Calculations on La2AgIn (Pmm2) with r2SCAN yield an In 5s orbital occupancy per atom of 1.2, a DOS-weighted average of E − EF over occupied In 5s states of -5.49 eV, an In 5p orbital occupancy per atom of 2.2 and a DOS-weighted average of E − EF over occupied In 5p states of -1.52 eV.
Calculations on Sc4Co3Ir (Pmmm) with r2SCAN yield a Sc 3d orbital occupancy per atom of 2.0, a DOS-weighted average of E − EF over occupied Sc 3d states of -2.03 eV, a Co 3d orbital occupancy per atom of 7.9, a DOS-weighted average of E − EF over occupied Co 3d states of -1.81 eV, an Ir 5d orbital occupancy per atom of 8.1 and a DOS-weighted average of E − EF over occupied Ir 5d states of -2.97 eV.
Calculations on YNi4Ga8 (I4/mmm) with r2SCAN yield an Y 4d orbital occupancy per atom of 2.4, a DOS-weighted average of E − EF over occupied Y 4d states of -3.03 eV, a Ni 3d orbital occupancy per atom of 8.9, a DOS-weighted average of E − EF over occupied Ni 3d states of -2.22 eV, a Ga 4s orbital occupancy per atom of 1.0 and a DOS-weighted average of E − EF over occupied Ga 4s states of -7.26 eV.
With r2SCAN, we obtain for CaPr2B10O19 (C2) a Pr 5d orbital occupancy per atom of 1.1, a Pr 5d-band center vs. VBM (occupied states) of -2.81 eV, a B 2p orbital occupancy per atom of 1.1, a B 2p-band center vs. VBM (occupied states) of -5.25 eV, an O 2p orbital occupancy per atom of 4.9 and an O 2p-band center vs. VBM (occupied states) of -3.06 eV.
Calculations on ordered Sr2Sb0.5As0.5 (P4/mmm) with r²SCAN+rVV10 yield an As 4p orbital occupancy per atom of 4.9 and a DOS-weighted average of E − EF over occupied As 4p states of -2.93 eV.
With r²SCAN+U, we obtain for Cs2KPuBr5 (Cmc2_1) a Cs 5p orbital occupancy per atom of 6.0, a Cs 5p-band center vs. VBM (occupied states) of -10.44 eV, a K 3p orbital occupancy per atom of 5.9, a K 3p-band center vs. VBM (occupied states) of -15.74 eV, a Pu 6d orbital occupancy per atom of 1.1 and a Pu 5f orbital occupancy per atom of 6.0.
Calculations on MgInGa6 (P4/mmm) with r2SCAN yield a Ga 4p orbital occupancy per atom of 2.0 and a DOS-weighted average of E − EF over occupied Ga 4p states of -4.00 eV.
With r2SCAN, we obtain for Pb4SiO4Br4 (P2_1/c) a Pb 6s orbital occupancy per atom of 1.9, a Pb 6s-band center vs. VBM (occupied states) of -5.73 eV, a Pb 6p orbital occupancy per atom of 1.0, a Pb 6p-band center vs. VBM (occupied states) of -2.43 eV, a Si 3p orbital occupancy per atom of 0.9 and a Si 3p-band center vs. VBM (occupied states) of -4.10 eV.
With r2SCAN, we obtain for RbNa2SbF6 (R3) a Rb 4p orbital occupancy per atom of 6.0, a Rb 4p-band center vs. VBM (occupied states) of -8.66 eV, a Sb 5s orbital occupancy per atom of 1.7, a Sb 5s-band center vs. VBM (occupied states) of -5.39 eV, a Sb 5p orbital occupancy per atom of 1.2 and a Sb 5p-band center vs. VBM (occupied states) of -4.11 eV.
Calculations on C15H13NO4 (P-1) with r²SCAN+rVV10 yield a N 2p orbital occupancy per atom of 3.5 and a N 2p-band center vs. VBM (occupied states) of -6.52 eV.
Calculations on Sc4Bi2O (I4/mmm) with r2SCAN yield an O 2p orbital occupancy per atom of 4.9 and a DOS-weighted average of E − EF over occupied O 2p states of -6.45 eV.
With r2SCAN, we obtain for Ra2AmIrO6 (Fm-3m) an O 2p orbital occupancy per atom of 5.0 and a DOS-weighted average of E − EF over occupied O 2p states of -3.82 eV.
Calculations on BaCu4SbP2 (P4/mmm) with r2SCAN yield a Sb 5p orbital occupancy per atom of 3.9, a DOS-weighted average of E − EF over occupied Sb 5p states of -3.59 eV, a P 3p orbital occupancy per atom of 4.4 and a DOS-weighted average of E − EF over occupied P 3p states of -3.17 eV.
Calculations on HfZrGe4 (Amm2) with r2SCAN yield a Hf 5d orbital occupancy per atom of 3.2, a DOS-weighted average of E − EF over occupied Hf 5d states of -3.25 eV, a Zr 4d orbital occupancy per atom of 3.2, a DOS-weighted average of E − EF over occupied Zr 4d states of -2.94 eV, a Ge 4s orbital occupancy per atom of 1.3 and a DOS-weighted average of E − EF over occupied Ge 4s states of -9.21 eV.
Calculations on Ac2Fe2Ge2N (C2/m) with r2SCAN yield an Ac 6d orbital occupancy per atom of 2.0, a DOS-weighted average of E − EF over occupied Ac 6d states of -2.96 eV, an Ac 5f orbital occupancy per atom of 0.4, a DOS-weighted average of E − EF over occupied Ac 5f states of -3.05 eV, a Fe 3d orbital occupancy per atom of 6.5 and a DOS-weighted average of E − EF over occupied Fe 3d states of -3.01 eV.
With r2SCAN, we obtain for ordered Ba0.375Ca0.625 (P4mm) a Ba 5p orbital occupancy per atom of 6.0 and a DOS-weighted average of E − EF over occupied Ba 5p states of -14.61 eV.
Calculations on MnNbMoO6 (P4_2nm) with r²SCAN+U yield an O 2p orbital occupancy per atom of 4.9 and an O 2p-band center vs. VBM (occupied states) of -4.08 eV.
Calculations on RbCd(NO2)3 (R3) with r2SCAN yield a Rb 4p orbital occupancy per atom of 6.0, a Rb 4p-band center vs. VBM (occupied states) of -9.54 eV, a Cd 4d orbital occupancy per atom of 10, a Cd 4d-band center vs. VBM (occupied states) of -6.93 eV, a N 2p orbital occupancy per atom of 2.6 and a N 2p-band center vs. VBM (occupied states) of -6.73 eV.
Calculations on ZrPd2Bi (P4/mmm) with r2SCAN yield a Zr 4d orbital occupancy per atom of 2.8, a DOS-weighted average of E − EF over occupied Zr 4d states of -2.99 eV, a Pd 4d orbital occupancy per atom of 9.3, a DOS-weighted average of E − EF over occupied Pd 4d states of -3.59 eV, a Bi 6s orbital occupancy per atom of 1.8 and a DOS-weighted average of E − EF over occupied Bi 6s states of -11.14 eV.
With r2SCAN, we obtain for Ag5InF8 (I-4) an Ag 4d orbital occupancy per atom of 9.9, an Ag 4d-band center vs. VBM (occupied states) of -1.35 eV, an In 5s orbital occupancy per atom of 0.5, an In 5s-band center vs. VBM (occupied states) of -6.55 eV, an In 5p orbital occupancy per atom of 0.5 and an In 5p-band center vs. VBM (occupied states) of -4.99 eV.
With r2SCAN, we obtain for Ca3USc2P6 (C2/m) a U 6d orbital occupancy per atom of 3.1, a U 5f orbital occupancy per atom of 2.7, a U 5f-band center vs. VBM (occupied states) of -0.64 eV, a Sc 3d orbital occupancy per atom of 1.7, a P 3p orbital occupancy per atom of 4.2 and a P 3p-band center vs. VBM (occupied states) of -1.47 eV.
Calculations on C20H28NiS6 (P-1) with r²SCAN+rVV10 yield a Ni 3d orbital occupancy per atom of 8.6, a Ni 3d-band center vs. VBM (occupied states) of -1.80 eV, a C 2p orbital occupancy per atom of 3.2, a H 1s orbital occupancy per atom of 0.7, a H 1s-band center vs. VBM (occupied states) of -5.15 eV and a S 3p orbital occupancy per atom of 4.1.
With r²SCAN+U, we obtain for Fe2(OH)3Cl (P21/c) a Fe 3d orbital occupancy per atom of 6.2, a Fe 3d-band center vs. VBM (occupied states) of -3.25 eV, an O 2p orbital occupancy per atom of 5.2, an O 2p-band center vs. VBM (occupied states) of -4.69 eV, a H 1s orbital occupancy per atom of 0.3 and a H 1s-band center vs. VBM (occupied states) of -7.35 eV.
Calculations on ordered Zr0.5Ti1.5Co (Cmcm) with r2SCAN yield a Zr 4d orbital occupancy per atom of 3.2, a DOS-weighted average of E − EF over occupied Zr 4d states of -1.80 eV, a Ti 3d orbital occupancy per atom of 2.9, a DOS-weighted average of E − EF over occupied Ti 3d states of -1.68 eV, a Co 3d orbital occupancy per atom of 7.9 and a DOS-weighted average of E − EF over occupied Co 3d states of -2.12 eV.